1. a-Si3N4 slab terminated by NH2 (4.3 nm⁻²) and NH (4.3 nm⁻²), reaction Ru(chd)(CO)3 → Ru(chd)(CO)2* + CO (Ru(chd)(CO)3 = tricarbonyl(1,3-cyclohexadiene)ruthenium), 1.16 nm² periodic slab model: r2SCAN+rVV10 (remark: its edge-sharing tetrahedra may be unusually reactive; one patch of a glass that a learned potential made; the slab has a lower form) length of the new Ru-N bond in the product 2.31 Å